First-principles data

Calculations on the (010) surface of MgNiSi (Pnma) (5.9 Å film) with DFT-PBEsol yield a density of states within about 0.2 eV of the Fermi energy of 0.459 states/eV per atom.

With LDA+U, we obtain for a (001)-cut slab of SbY2 (t ≈ 8 Å, outermost Y atoms replaced with Lu) a work function φ of 3.15 eV.

Calculations on the point defect In_{Pb} in monoclinic BiFO2Pb (P2_1/m, monoclinic) (substituted fraction x = 1/6) with DFT-HSE06 (remark: doubtful) yield a computed max. energy gap near EF of 1.244 eV.

With HISS, we obtain for GaAl4AsSb4 (R3m) an electron effective mass of 0.09 m_e.

With DFT-PBEsol, we obtain for orthorhombic GeMn2Rh3 (Cmmm, orthorhombic) an average volume per atom of 13.5 Å³/atom.

With DFT-r2SCAN, we obtain for In substituting for Mg in MgGa2Se2Te2 (C2) (1 in 5) a cell length a of 8.492 Å, a lattice constant b of 11.20 Å, a unit-cell edge length c of 5.985 Å, an avg. dopant–NN distance (4 neighbors) of 2.844 Å and a volume change per atom of 1.388 %.

Calculations on Te substituting for I (next to 2 Cd) in CdZnI4 (P-4m2) (1 in 16) with SCAN+rVV10 (remark: doubtful: it includes the strain energy of another functional's geometry) yield a substitution energy of 1.79 eV.

With MS-PBEl, we obtain for the tetragonal InSn2Te4 (110) surface (I-42d, tetragonal) (11.1 Å thick) (remark: doubtful) a work function φ of 4.46 eV.

With DFT-r2SCAN, we obtain for the neutral point defect Rh_{Zn} in tetragonal GaRhZn2 (P4/mmm, tetragonal) (32-atom simulation cell) a mean radial displacement of the defect's first coordination shell (positive outward) of 0.000 Å and a maximum change in position of a host atom of 0.229 Å.

Calculations on the point defect La_{Ca} in monoclinic BaCa2PtSr (P2/m, monoclinic) (substituted fraction x = 1/12) with HSEsol yield a density of states within about 0.4 eV of the Fermi energy of 0.675 states/eV per atom.

With DFT-PBEsol, we obtain for rhombohedral B2Eu3O6 (R-3c, rhombohedral) a computed max. energy gap near EF of 0.302 eV and a computed E_LUMO − E_HOMO of 0.302 eV.

Calculations on Ti2Ni3PdSi2Ge2 (C2) with PET-OMat-S (machine-learned potential) yield a Hill-averaged shear modulus GH of 44.64 GPa, an aggregate Young's modulus Y (VRH) of 121.6 GPa, an ω_max(Γ) of the simulation cell of 458.5 cm-1, an enthalpy of mixing ΔH_mix from the I4mm end members TiNi2SiGe and TiPd2SiGe of 12.97 meV/atom, a Poisson's ratio νH in the Hill approximation of 0.362 and a polycrystalline P-wave velocity of 5.507 km/s.

Calculations on Ga substituting for Ni in wolframite-type NiMoO4 (P2/c) (1 in 4) with DFT (LDA) (remark: not the ground state) yield a total magnetization of the cell of 5 μB and a maximum spin magnetic moment on a single atom of 1.347 μB.

Calculations on the point defect Ti_{Zr} in trigonal C2NZr6 (P-31m, trigonal) (substituted fraction x = 1/18) with DFT-r2SCAN (remark: doubtful: the cells may differ in a second way, such as a distortion that only some of them made, so their differences needn't come from the stated change) yield a density of states within about 0.4 eV of the Fermi energy of 0.717 states/eV per atom.

Calculations on Pd5Sn7 (I4mm) with DFT-r2SCAN yield a density of states within about 0.4 eV of the Fermi energy of 0.352 states/eV per atom.

With DFT-PBEsol, we obtain for rhombohedral CoCu6 (R-3m, rhombohedral) a cell length a of 2.502 Å and a unit-cell edge length c of 43.27 Å.

With r²SCAN+SOC, we obtain for the neutral point defect Vac_{Ta} (site 1 of 2) in trigonal CTaW (P-3m1, trigonal) (48-atom simulation cell) a density of states within about 0.4 eV of the Fermi energy of 0.383 states/eV per atom.

Calculations on trigonal Li2N2U (P-3m1, trigonal) with DFT-PBEsol yield a cell length a of 3.448 Å, a unit-cell edge length c of 5.480 Å, a ρ of 8.236 g/cm³, an average distance from each atom to its closest neighbor of 2.147 Å and a closest atom–atom distance of 2.099 Å.

With rVV10, we obtain for the point defect Nb_{Pt} (site 1 of 2) in trigonal Pt2Se10Sn2Ti (P3m1, trigonal) (substituted fraction x = 1/6) (remark: doubtful) a total magnetization of the cell of 0.943 μB.

With SevenNet-0 (machine-learned potential), we obtain for the point defect Pd_{Ni} (site 1 of 4) in monoclinic MgNi8Sc3 (Cm, monoclinic) (substituted fraction x = 1/24) a substitution energy of -0.42 eV.

With HSE12s, we obtain for the tetragonal Ge2LaRu2 (100) surface (I4/mmm, tetragonal) (8.5 Å thick) a computed Eg of 0.00 eV.

With DFT-r2SCAN, we obtain for a neutral F interstitial in Ba2F2BrI (P4mm) (24-atom cell) (remark: doubtful) a total magnetization of the cell of 0.333 μB and a maximum spin magnetic moment on a single atom of 0.107 μB.

Calculations on the point defect Os_{Fe} in ε-FeSi (substituted fraction x = 1/16) with BLYP (remark: doubtful: it includes the strain energy of another functional's geometry) yield a substitution energy of 0.30 eV.

Calculations on trigonal K2Mg2O7Si2 (P-31m, trigonal) with DFT-HSE06 yield a computed Eg of 7.03 eV.